| compound | theory | remark | result |
|---|---|---|---|
| Sr3Ti2O7(001) (I4/mmm) on LaAlO3(100) (Pm-3m) | r²SCAN+rVV10 | - | interfacial work of separation 2.91 J/m2; minimum distance across the interface d_min 1.84 Å; interfacial dipole shift -2.39 eV |
| In(001) (I4/mmm) on Ti3AlC(100) (Pm-3m) | r²SCAN+rVV10 | - | interfacial work of separation 2.08 J/m2; minimum distance across the interface d_min 2.90 Å; interfacial contact potential 0.328 eV |
| Fm-3m PbSe(111) on P-3m1 CaMg2As2(0001) | r²SCAN+rVV10 | - | interfacial work of separation 0.772 J/m2; minimum distance across the interface d_min 2.67 Å; interfacial dipole shift 0.0417 eV |
| TbN(100) (Fm-3m) on GeS(001) (Pnma) | r²SCAN+rVV10 | - | interfacial work of separation 1.17 J/m2; minimum distance across the interface d_min 1.89 Å; interfacial dipole shift -1.65 eV |
| InSiTe3(0001) (P-31m) on Ba2OTe(001) (P4/nmm) | r²SCAN+rVV10 | - | interfacial work of separation 0.334 J/m2; minimum distance across the interface d_min 3.77 Å; interfacial dipole shift 0.541 eV |
| Ba4As2O(001) (I4/mmm) on Bi2O2Te(101) (I4/mmm) | r²SCAN+rVV10 | - | interfacial work of separation 1.25 J/m2; minimum distance across the interface d_min 2.48 Å; interfacial dipole shift -0.647 eV |
| P42/nmc ZrO2(101) on R-3 YI3(0001) | r²SCAN+rVV10 | - | interfacial work of separation 0.320 J/m2; minimum distance across the interface d_min 3.16 Å; interfacial dipole shift 0.466 eV |
| Im-3m Na(110) on R-3m KErS2(0001), fit 4 | r²SCAN+rVV10 | this method failed a lab check: work of separation | interfacial work of separation 0.379 J/m2 |
| LaYO3(100) (Pnma) on Ba2SnO4(001) (I4/mmm) | r²SCAN+rVV10 | - | interfacial work of separation 0.732 J/m2; minimum distance across the interface d_min 2.57 Å; interfacial dipole shift 1.46 eV |
| Bi2GeO5(110) (Cmc21) on CuGaSe2(110) (I-42d) | r²SCAN+rVV10 | - | interfacial work of separation 0.903 J/m2; minimum distance across the interface d_min 1.90 Å; interfacial dipole shift -2.01 eV |
| P-6m2 InSe(0001) on P-3m1 La2O3(0001) | r²SCAN+rVV10 | - | interfacial work of separation 0.405 J/m2; minimum distance across the interface d_min 3.41 Å; interfacial dipole shift -0.172 eV |
| P-3m1 MgBe2N2(10-11) on Fm-3m MgO(100) | r²SCAN+rVV10 | - | interfacial work of separation 1.70 J/m2; minimum distance across the interface d_min 1.70 Å; interfacial dipole shift 1.34 eV |
| tungsten carbide-structured TaN(10−10)/In(101) interface | r²SCAN+rVV10 | - | interfacial work of separation 1.24 J/m2; adhesion work (no more than twice the surface energy of the metal) 1.03 J/m2; wetting angle 0 degrees; interlayer distance at the interface 2.34 Å |
| NaTaO3(001)/Ni(111) interface | r²SCAN+rVV10 | this method failed a lab check: a work of adhesion's change between two substrates | interfacial work of separation 1.19 J/m2; adhesion work (no more than twice the surface energy of the metal) 1.19 J/m2; wetting angle 121 degrees |
| CdS(110) (F-43m) on KI(110) (Fm-3m) | r²SCAN+rVV10 | - | interfacial work of separation 0.354 J/m2; minimum distance across the interface d_min 2.99 Å; interfacial dipole shift 1.48 eV |
| Fm-3m Co2FeAl(100) on Fd-3m LaRh2(100), fit 2 | r²SCAN+rVV10 | - | interfacial work of separation 3.93 J/m2; minimum distance across the interface d_min 2.48 Å; interfacial contact potential 0.304 eV |